{"compound": "clean (010)-oriented NiSi surface (Pnma convention, b shorter than a and c)", "system": "surface Ni atom (bonded to 4 Si, and to Cl of the adsorbate; 0.1 Å above the adsorbate-free surface's top heavy atom) beside intact adsorbed SiCl2, surface coverage 0.89 nm⁻²", "method": "RPBE ΔSCF on r2SCAN+rVV10 geometries", "remark": "its lab check passed, but had no case like this; the thin slab distorts; the surface is metastable, as it has a lower form; at best metastable, as a reacted form is lower", "E_B(Ni 2p3/2) − E_B(substrate Ni 2p3/2) [eV]": -0.89}
{"compound": "pristine nickel (111) substrate", "system": "surface Ni atom (bonded to H and 9 Ni, and to S of the adsorbate; 0.1 Å above the adsorbate-free surface's top heavy atom) beside reacted EtSH (split into C2H5S (on Ni) and H (on Ni)), surface coverage 1.20 nm⁻²", "method": "r2SCAN ΔSCF on r2SCAN+rVV10 geometries", "remark": "its lab check passed, but had no case like this; other products may be lower; about the mean of a spin-split line", "E_B(Ni 2p3/2) − E_B(substrate Ni 2p3/2) [eV]": 0.25, "Ni 2p3/2 XPS shift due to initial-state effects, measured from the substrate's own peak [eV]": -0.20, "Ni 2p3/2 XPS shift due to final-state effects, measured from the substrate's own peak [eV]": 0.45}